First-principles data

hybrid DFT (HSE06) predicts that Os on the Al site (Os_Al) in α-aluminium oxide (charge +2, spin 3/2, about C3 symmetry, nucleus: Os with 6 O at 1.91 to 1.96 Å, part of the defect and with the most spin) (remark: transition-metal guests' couplings missed their lab check; much of the isotropic part may be the PAW potential's error; the PAW potential made test molecules' isotropic parts too large; the orbital term is left out, and may be large; the isotropic part lacks core polarization; in a test radical the isotropic part was over 25% off the all-electron value) has a ¹⁸⁹Os A-tensor principal component of least magnitude of -326 MHz, an osmium-189 hyperfine tensor eigenvalue with the second-largest absolute value of -328 MHz and a ¹⁸⁹Os HFC tensor eigenvalue with the largest absolute value of -328 MHz. hybrid DFT (HSE06) predicts that Os on the Hf site (Os_Hf) in monoclinic hafnium dioxide (charge +3, spin 1/2, about C1 symmetry, nucleus: Os with 7 O at 1.83 to 2.16 Å, part of the defect and with the most spin) (remark: transition-metal guests' couplings missed their lab check; much of the isotropic part may be the PAW potential's error; the PAW potential made test molecules' isotropic parts too large; the orbital term is left out, and may be large; the isotropic part lacks core polarization; in a test radical the isotropic part was over 25% off the all-electron value) has a ¹⁸⁹Os A-tensor principal component of least magnitude of -138 MHz, an osmium-189 hyperfine tensor eigenvalue with the second-largest absolute value of -351 MHz and a ¹⁸⁹Os HFC tensor eigenvalue with the largest absolute value of -403 MHz.